bare β-Si3N4(0001), O atom (in O2; bonded to O, and to N of the surface) of reacted O3 (split into O (on Si) and O2 (on N and Si)), coverage 0.67 per nm² / r2SCAN ΔSCF on r2SCAN+rVV10 geometries (remark: not checked against measurements; the surface is metastable, as it has a lower form; other products may be lower; less sure, as electrons probably drifted into a level that the hole pulls down) / O 1s XPS chemical shift referenced to the O-bonded O atom of gas-phase O3 -3.03 eV / O 1s binding-energy shift due to final-state effects (relative to O bonded to O in O3 gas) -3.38 eV
4H-SiC, B_i center, total spin moment of 0 μB in the +1 charge state and 1 μB in the 0 charge state, with a metastable structure in the +1 charge state / HISS (remark: one charge is never the lowest (negative U); such values missed their lab check) / structural relaxation energy of the q = +1 state from the atomic positions of the q = 0 state 0.55 eV / Huang–Rhys factor S for relaxation in charge state +1 from the geometry of charge state 0 8.6 / effective phonon frequency ħΩ for charge state +1 in the +1/0 configuration coordinate diagram 58 meV / structural relaxation energy of the q = 0 state from the atomic positions of the q = +1 state 0.48 eV / Huang–Rhys factor S for relaxation in charge state 0 from the geometry of charge state +1 7.5 / effective phonon frequency ħΩ for charge state 0 in the +1/0 configuration coordinate diagram 58 meV
a shorted capacitor of polar (Pca21) Hf0.5Zr0.5O2 (111) between Ru(0001) electrodes, 6 cation planes thick, ordered alloy, hcp Ru strained to fit the film, abrupt single-domain model, polarization counted from cubic fluorite, with 1/2 O removed and 1/2 F added for each outermost cation at its top interface, polarized toward the top interface / LDA on r2SCAN+rVV10 geometries (remark: not checked against measurements) / out-of-plane internal field E_int in the film (positive if parallel to the polarization) 0.6 MV/cm
AlBrCl3 on Al/Sc-terminated Al3Sc(111) / r2SCAN+rVV10//rev-vdW-DF2 (remark: the same calculation in rev-vdW-DF2 missed its lab check) / formation energy relative to Al(s), HBr(g), HCl(g) and H2(g) -6.20 eV
wurtzite AlN alloyed with Be and Ge at 12.5% and 12.5% of the cation sites, respectively, relaxed lattice parameters and positions (zero stress), one Al36Be6Ge6N48 SQS, no configurational averaging / r2SCAN / static dielectric constant perpendicular to c at fixed strain 8.57 / κ33 (static, fixed strain) 9.98
gas-phase silyl group transfer between PtCl2(CO)2 and SiH2Cl2 producing Pt(SiHCl2)Cl(CO)2 and HCl / ωB97M-V//ωB97X-D3(BJ) (remark: not checked against measurements; a lower saddle may exist) / TS enthalpy at 298 K relative to separated reactants (singlet pathway, step 1 of 2) 114.9 kJ/mol
Cl2 adsorbed on hydroxylated α-Al2O3(0001), with 15.3 bridging OH per nm², coverage 0.73 per nm², intact / rev-vdW-DF2//r2SCAN+rVV10 (remark: not checked against measurements) / E_ads (negative for stable adsorption) -0.63 eV
the gas-phase dissociative electron attachment e⁻ + SnMe(NH2) → SnMe⁻ + NH2 / B2GP-PLYP-D3(BJ)//ωB97X-D3(BJ) (remark: not checked against measurements) / 0 K thermochemical threshold energy 2.40 eV
polar orthorhombic (Pca21) HfO2 with Sm on 18.8% of the cation sites and compensating vacancies on 4.69% of the O sites, stress-free, one quasi-random Hf26Sm6O61 cell / PBEsol (remark: not checked against measurements; the polar phase is strongly distorted) / mean electronic dielectric constant 4.98
amorphous In-Ga-Zn oxide (In:Ga:Zn = 3:1:2), In atom (neighbours O at 2.09, 2.10, 2.16, 2.17, 2.37 and 2.41 Å; nearest metal Ga at 3.14 Å; 2.84 Å from the defect) at interstitial H (charge +1; as a hydroxyl; nearest metals Ga at 2.7 Å, In at 2.8 Å, In at 2.8 Å, In at 2.8 Å and Zn at 2.9 Å) / HSE06 on r2SCAN geometries (remark: such values missed their lab check, which had only other elements; a learned potential made the glass; includes a lasting rearrangement of the glass) / C_Q(¹¹⁵In) 341 MHz / electric field gradient asymmetry parameter 0.20
Mo(N(CH3)2)4 adsorbed on Si-terminated tetragonal MoSi2(112) precovered with 6.1 Cl per nm², lateral cell area: 1.65 nm² / r2SCAN+rVV10//rev-vdW-DF2 (remark: the same calculation in rev-vdW-DF2 missed its lab check on clean surfaces; the surface itself rearranges; includes a transfer of charge that depends on the cell, and is probably overstated; the search may have missed a lower arrangement of the layer; may include a further rebuilding of the surface) / adsorption energy (negative values indicate binding) -2.10 eV
a free-standing (101) film of 5 cation layers cut from polar orthorhombic (Pca21) HfO2, polar axis c, bare / r2SCAN+rVV10 (remark: this method missed its lab check; it may have no barrier to the lower form; only metastable) / bulk-referenced out-of-plane strain between cation planes 1 and 2 (labeled from the face with positive bound polarization charge) 8.1 % / bulk-referenced out-of-plane strain between cation planes 2 and 3 (labeled from the face with positive bound polarization charge) -8.1 % / bulk-referenced out-of-plane strain between cation planes 3 and 4 (labeled from the face with positive bound polarization charge) 3.2 % / bulk-referenced out-of-plane strain between cation planes 4 and 5 (labeled from the face with positive bound polarization charge) -8.7 %
alpha-quartz SiO2 [P3221], Zn on Si's site, net spin 1 μB at charge +1 and 0 μB at charge 0, in a metastable form at charge +1 / r2SCAN (remark: it has rearranged away from the named sites; the same atoms are lower as another defect; the spin is unsure; one vibration describes it poorly; from an extrapolated curve; such values missed their lab check) / Huang–Rhys factor S for relaxation in charge state +1 from the geometry of charge state 0 35
elementary step cyclo[C(CH2CH3)(O)CHCHCHCH]* → (EtCp)* + O* over Ru(0001) / optB88-vdW//rev-vdW-DF2 (remark: not checked against measurements) / ΔE_rxn (species adsorbed separately) -1.44 eV
aqueous conversion of TaO(OH)3(H2O)2, CH3O3S⁻ and H⁺ into Ta(CH3O3S)(OH)4(H2O) plus H2O, ligand, in any protonation state: methanesulfonate / PBE0-D3(BJ)/SMD//B3LYP-D4 with 12 explicit outer waters (remark: not checked against measurements, and ωB97M-V/SMD's mean absolute error on binding constants is 1.8 log units) / log_10 K (25 °C) 3.5
saturated AlN(10-10) with one Al–NH2 bond per topmost Al and one N–H bond per topmost N, band of the symmetric N-H stretch of weakly hydrogen-bonded NH2 bonded to Al (3 modes per cell) at the reacting site before the step N-H* + Hf(NEtMe)4 → N-Hf(NEtMe)3* + HNEtMe, A_cell = 0.9 nm² / r2SCAN+rVV10 / intensity-weighted band centre (harmonic) 3447 cm^-1 / harmonic wavenumber after deuteration (H → D) 2498 cm^-1